First-principles data

Calculations on K3Bi2(AsO4)3 (C2/c) with r2SCAN shifted to the HSE06 gap yield a refractive index at long wavelengths of 1.85, an electronic permittivity of 3.44, a refractive index at 589 nm of 1.89, a birefringence at long wavelengths of 0.020, a birefringence at 589 nm of 0.019 and a Abbe number of 32.

With r2SCAN meta-GGA, we obtain for TaMnGaC (P6$_3$mc) a colour CIELAB (L*) of 77, a colour CIELAB (a*) of 0.00, a colour CIELAB (b*) of 2 and a colour CIELAB (C*) of 2.

With r2SCAN meta-GGA, we obtain for Li$_3$CeSc$_2$Se$_6$ (C2/m) an electrons per atom (filled shells, Ce 5d) of 1.9, an electrons per atom (filled shells, Ce 4f) of 1.3, a band centre from the valence band top (filled shells, Ce 4f) of -0.27 eV, an electrons per atom (filled shells, Sc 3d) of 1.6, an electrons per atom (filled shells, Se 4p) of 4.9 and a band centre from the valence band top (filled shells, Se 4p) of -3.19 eV.

With HSE06 hybrid DFT, we obtain for Na$_2$AgCdBr$_6$ (P1) a sizes of the largest moments within atomic spheres (Ag) of 0.31 μB and a sizes of the largest moments within atomic spheres (Br) of 0.12 μB.

With r2SCAN+rVV10 shifted to the HSE06 gap, we obtain for Ba5PdSe4 (I4/mmm) a calculated onset above band gap of 0.00 eV, an onset of direct absorption at 10 per μm of 2.18 eV, a direct absorption at 589 nm of 7.7 per μm and an efficiency of an ideal solar cell 0.5 μm thick by direct absorption of 24.2 %.

With r2SCAN meta-GGA, we obtain for Zr4NbGa3 (I4/mcm) an elastic constant (C11) of 224 GPa, an elastic constant (C12) of 84.1 GPa, an elastic constant (C13) of 78.0 GPa, an elastic constant (C33) of 183 GPa, an elastic constant (C44) of 37.5 GPa and an elastic constant (C66) of 89.3 GPa.

Calculations on MoTeSe (P-6m2) with r2SCAN+rVV10 shifted to the HSE06 gap yield a calculated onset above band gap of 0.70 eV, an onset of direct absorption at 10 per μm of 1.58 eV, a direct absorption at 589 nm of 19 per μm and an efficiency of an ideal solar cell 0.5 μm thick by direct absorption of 15.0 %.

Calculations on LaTiO$_3$Br (C2/m) with HSE06 hybrid DFT yield a calculated band gap of 4.56 eV.